PBEsol predicts that ScW2Al4 [I4/mmm] has a modulus of elasticity in shear of 96 GPa and a Young's modulus (Y) of 239 GPa. r²SCAN predicts that AgGaMg2Se4 [I-42m] has a modulus of elasticity in shear of 18 GPa and a Young's modulus (Y) of 48 GPa.